First-principles data

cubic PbTiO3 (No. 221), 4 GPa; PBEsol; min. optical phonon freq. at Γ (imag. as negative) -131.5 cm^-1
InGa5Al2Te8 (P3m1); PET-OMAD-S+D3(BJ) (machine-learned potential); min. optical phonon freq. at Γ (imag. as negative) 14.62 cm^-1